First-principles data

| Crystal | Space group | Theory | Remark | Highest phonon wavenumber at q = 0 (without LO–TO splitting) [cm⁻¹] | observed |
|---|---|---|---|---|---|
| cubic PbTiO3 | Pm-3m | BLYP | without LO-TO splitting | 453 | PbTiO3 (tetragonal, P4mm): highest zone-centre phonon = 794 cm⁻¹ (single crystal, A1(LO3) mode, Raman) |